diamond cubic Si (Fd-3m), Au on Si's site, charge +1, spin 1, about Cs symmetry, nucleus: Si with 3 Si at 2.33 to 2.38 Å and 1 Au at 2.44 Å, 2.44 Å from the atom with the most spin, mean of 2 alike by hybrid DFT (HSE06) (remark: the ground state is unsure; the isotropic part lacks core polarization) -> ²⁹Si isotropic hyperfine coupling constant -32.1 MHz, ²⁹Si anisotropic hyperfine parameter b (with A∥ = a + 2b) -13.8 MHz
β-Si3N4 (P63/m), interstitial Ti, charge +1, spin 3/2, about S6 symmetry, nucleus: Si with 4 N at 1.73 to 1.74 Å, 5.75 Å from the atom with the most spin, mean of 6 alike by hybrid DFT (HSE06) (remark: the isotropic part lacks core polarization) -> ²⁹Si isotropic hyperfine coupling constant -0.34 MHz, ²⁹Si anisotropic hyperfine parameter b (with A∥ = a + 2b) -0.10 MHz
low quartz (silica), germanium–vacancy defect pair (Ge(Si)–V(O)), charge +1, spin 1/2, about C1 symmetry, nucleus: Si with 4 O at 1.61 to 1.62 Å, 3.2 Å from the atom with the most spin by PBEsol on HSE06 geometries (remark: this charge is never the stable one; the isotropic part lacks core polarization) -> ²⁹Si isotropic hyperfine coupling constant -27.4 MHz, ²⁹Si anisotropic hyperfine parameter b (with A∥ = a + 2b) -2.29 MHz
4H-silicon carbide, interstitial carbon, 4H polytype, charge 0, spin 1, about Cs symmetry, nucleus: Si with 4 C at 1.85 to 1.89 Å, 5.33 Å from the atom with the most spin, mean of 4 alike by DD-PBE0 on HSE06 geometries (remark: the isotropic part lacks core polarization) -> ²⁹Si isotropic hyperfine coupling constant -14.9 MHz, ²⁹Si anisotropic hyperfine parameter b (with A∥ = a + 2b) -0.93 MHz
disilicon dinitride oxide (Si2N2O) (Cmc21), fluorine–vacancy defect pair (F(O)–V(N)), charge -1, spin 1/2, about C1 symmetry, nucleus: Si with 3 N at 1.75 to 1.77 Å and 1 Si at 2.51 Å, 2.51 Å from the atom with the most spin by PBEsol on HSE06 geometries (remark: the isotropic part lacks core polarization) -> ²⁹Si isotropic hyperfine coupling constant -493 MHz, ²⁹Si anisotropic hyperfine parameter b (with A∥ = a + 2b) -19.5 MHz